Q: What does HSE06+D3(BJ) give for Se-site Te (site 5 of 5) in TiPt3S3Se5 (Cm) (1 of 10 replaced)?
A: The substitution energy E_sub is 0.25 eV.

Task: estimate the MACE-MPA-0 (machine-learned potential) result for Pt-site Ni in Mg5YPt (Cmcm) (1 of 6 replaced).
Answer: substitution energy E_sub 1.88 eV

Task: estimate the SOGGA result for Se-site As (3-fold site) in KCuZrSe3 (Cmcm) (1 of 18 replaced) (remark: doubtful: it includes the strain energy of another functional's geometry).
Answer: substitution energy E_sub 1.75 eV

Task: estimate the MACE-MPA-0 (machine-learned potential) result for O-site N (next to 2 Sb) in Ba3AlSb2O9 (P-3m1) (1 of 18 replaced).
Answer: substitution energy E_sub 3.73 eV

Task: estimate the r2SCAN+D4 result for F-site Se in Cs3SO4F (P-43m) (1 of 4 replaced).
Answer: substitution energy E_sub 6.14 eV

Task: estimate the LDA result for S substituting for N in TiMoCN (P63mc) (1 in 8) (remark: doubtful: it includes the strain energy of another functional's geometry).
Answer: substitution energy E_sub 1.20 eV

Task: estimate the SOGGA11 result for Mn-site Al in CsMnAs (P4/nmm) (1 of 8 replaced) (remark: doubtful: it includes the strain energy of another functional's geometry).
Answer: substitution energy E_sub -0.60 eV

Task: estimate the r2SCAN+SOC result for Nb substituting for Zr in ZrTiAu6 (C2/m) (1 in 4) (remark: doubtful: it includes the strain energy of another functional's geometry).
Answer: substitution energy E_sub 1.70 eV

Q: What does BEEF-vdW give for N-site P (next to 2 Ga and 2 In) in In3Ga2AlN6 (P2) (1 of 12 replaced) (remark: doubtful: it includes the strain energy of another functional's geometry)?
A: The substitution energy E_sub is 1.10 eV.

Task: estimate the r2SCAN+rVV10 result for Si-site Rh in Ba3SiO5 (I4/mcm) (1 of 4 replaced).
Answer: substitution energy E_sub 9.43 eV

Q: What does HSE give for Ge-site Si in K3H2GeNO3 (P-1) (1 of 4 replaced)?
A: The substitution energy E_sub is -3.35 eV.

Q: What does r²SCAN give for Pb substituting for In in Pd2InS3 (P-3m1) (1 in 6)?
A: The substitution energy E_sub is 0.36 eV.

Task: estimate the r2SCAN+SOC result for Au-site Ga in TiRhPtAu (I-4m2) (1 of 8 replaced).
Answer: substitution energy E_sub -1.43 eV

Q: What does r2SCAN+rVV10 give for Cd-site Cr in wurtz-stannite Cu2CdSiS4 (1 of 4 replaced)?
A: The substitution energy E_sub is 0.43 eV.

Q: What does HSE give for Au-site Pt (site 1 of 2) in Ba8RhAu4 (R-3m) (1 of 8 replaced) (remark: doubtful: it includes the strain energy of another functional's geometry)?
A: The substitution energy E_sub is -0.05 eV.

Q: What does r²SCAN give for O-site P (next to 1 Mo, 1 Ti and 1 V) in V2TiMoO8 (Immm) (1 of 24 replaced)?
A: The substitution energy E_sub is 6.32 eV.